Calculated properties

gas-phase ligand exchange Sc(Me-amd)3 + AlH3 → ScH(Me-amd)2 + AlH2(Me-amd), Me-amd: N,N'-dimethylacetamidinate | ωB97X-D3(BJ) | Sc–N bond distance (reacting bond, first reactant): 2.18 Å | Sc–N Mayer bond order in the first reactant (reacting bond): 0.99 | q_Hirshfeld(Sc) in the first reactant: 0.50 e | length of the reacting Al–H bond in the second reactant: 1.59 Å | second-reactant Mayer bond order for the Al–H bond that undergoes reaction: 0.95 | q(Al) (Hirshfeld, second reactant): 0.49 e